- surface step cyclo[CH(SiCl3)CHCHCHCH]* → (Cp)* + SiCl3* on the Si-terminated ZrSi2(021) surface (axes c < a < b): rev-vdW-DF2 (remark: this method missed its lab check) activation barrier from the adsorbed reactant 1.61 eV, energy of the transition state relative to the gas-phase reactant 0.12 eV
- the reaction SiHCl3* → SiCl3* + H* on Si-terminated CoSi2(111) precovered with 16.1 Si per nm², 1.12 nm² cell: rev-vdW-DF2 (remark: this method missed its lab check on clean surfaces' barriers) activation barrier from the adsorbed reactant 0.62 eV, energy of the transition state relative to the gas-phase reactant 0.26 eV, energy of the transition state less that on the clean surface, both relative to the gas 0.04 eV